## SiO2 on Si0.75Ge0.25(001) strained to the silicon lattice, Si dangling bond (backed by two Si and one Ge, a model of the Pb1 centre) near the interface, 1.0 Å into the Si0.75Ge0.25 from interface 1, total charge 0, reaction: Si• + NH3 → Si-NH2 + H
r2SCAN+rVV10 results
remark: one path at one site in one model; the bonds that change differ from those named; the released atom ends up bonded, not free; not checked against measurements
ΔE‡ (forward): 1.69 eV